At the RPBE ΔSCF on r²SCAN+rVV10 geometries level, a surface Ti atom (bonded to 8 Si, and to N of the adsorbate; 0.1 Å above the adsorbate-free surface's top heavy atom; one of 2 alike) beside reacted SiH2(NHtBu)2 (split into C8H21N2Si (on Si and Ti) and H (on Si)) on bare C54-TiSi2(001) (coverage 0.64 per nm²) (remark: its lab check passed, but had no case like this; the thin slab distorts; the surface is metastable, as it has a lower form; its calibration, in a metal, may not carry over; other products may be lower) shows a binding energy of the Ti 2p3/2 photoemission line (zero at the Fermi level, calibrated using one measured line) of 454.06 eV.
At the r²SCAN ΔSCF on r²SCAN+rVV10 geometries level, a surface Ti atom (bonded to 5 N, and to C of the adsorbate; level with the adsorbate-free surface's top heavy atom) beside intact adsorbed CO on clean (100)-oriented TiN surface (coverage 0.86 per nm²) (remark: its lab check passed, but had no case like this; its calibration, in a metal, may not carry over) shows a binding energy of the Ti 2p3/2 photoemission line (zero at the Fermi level, calibrated using one measured line) of 454.58 eV.